First-principles data

Compound & Case & Functional & Remark & Result \\
\hline
bare (100) face of TiN & reaction [C4H9S]* + Ru(acac)2(CO)2 → [C4H9S]Ru(acac)2(CO)* + CO (Ru(acac)2(CO)2 = bis(acetylacetonato)dicarbonylruthenium) at a full inhibitor layer of butanethiol (bound by BuSH → C4H9S* + ½ H2; 5.6 per nm²), less one molecule per cell,, at a gas pressure of 10 Pa, in a 1.78 nm² simulation cell & transition-state theory on r2SCAN+rVV10 & not checked against measurements; a higher saddle may lie on the way; a structure isn't fully relaxed; from a constrained structure, not a true saddle; the products lie above the transition state; the reference layer relaxed to a lower form; with estimated vibrations & log10 of the reactive uptake coefficient at 250 °C -36.2 \\
bare W(110) & reaction WOCl4 → WOCl3* + Cl* at a full inhibitor layer of (dimethylamino)trimethylsilane (bound by SiMe3(NMe2) → SiC5H14N* + ½ H2; 2.0 per nm²), 1.48 nm² cell, gas at 10 Pa & transition-state theory on r2SCAN+rVV10 & not checked against measurements; from a constrained structure, not a true saddle; may include the layer's own decomposition; with estimated vibrations & log10 of the reactive uptake coefficient at 400 °C 0.0 \\
SiOCH model surface of methylated a-SiO$_{2}$ (2.8 Si-CH$_{3}$/nm², 1.4 OH/nm²) & reaction AlH3(NMe3) → AlH3* + NMe3 (AlH3(NMe3) = trihydrido(trimethylamine)aluminium) at a full inhibitor layer of (dimethylamino)trimethylsilane (bound by SiMe3(NMe2) + H* → SiC3H9* + C2H7N; 0.7 per nm²), at a gas pressure of 10 Pa, in a 1.45 nm² simulation cell & transition-state theory on r2SCAN+rVV10 & not checked against measurements; no saddle was found; one patch of a glass that a learned potential made; the products lie above the transition state; the slab may have a lower form; with estimated vibrations & log10 of the reactive uptake coefficient at 250 °C -8.0 \\
a-Al$_{2}$O$_{3}$ (7.2 OH/nm²) & reaction O-H* + WCl5 → O-WCl4* + HCl at a full inhibitor layer of acetylacetone (enol) (bound by Hacac + OH* → C5H7O2* + H2O; 3.6 per nm²), less one molecule per cell,, at a gas pressure of 10 Pa, in a 1.11 nm² simulation cell & transition-state theory on r2SCAN+rVV10 & not checked against measurements; from a constrained structure, not a true saddle; one patch of a glass that a learned potential made; the slab has a lower form; the top may be a constrained point on the way into the layer; with estimated vibrations & log10 of the reactive uptake coefficient at 400 °C -0.4 \\